Formula; Case; Theory; Remark; Forward barrier [eV]; Reverse barrier [eV]; Reaction energy (final less initial state) [eV]
silicon dangling bond with two Si neighbors and one O neighbor, near the interface between Si(001) and HfSiO4; 0.7 Å into the Si from interface 1, the upper (001) face of Si against HfSiO4, total charge 0, reaction: Si-H → bare Si + H in a nearby bond; RPBE; "one path at one site in one model; the same calculation in HSE06 missed its lab check"; 2.66; 0.78; 1.88
an O vacancy near the interface of SiO2 on Si(001) (model 2); 1.4 Å into the Si from interface 1, total charge 0, reaction: Si-Si + H2S → Si-SH + H-Si; HSE06; "one path at one site in one model; may include a change elsewhere in the stack; not checked against measurements"; 1.19; 1.74; -0.55
O vacancy near the interface of SiO2 on 4H-SiC, polar (0001)/(000-1) faces; 5.6 Å into the amorphous SiO2 from interface 2, the C face, (000-1), of 4H-SiC against SiO2, total charge 0, reaction: Si-Si + a free H atom → Si• + H-Si, or a bridge of H; r2SCAN; "one path at one site in one model; not checked against measurements"; 0.11; 1.21; -1.10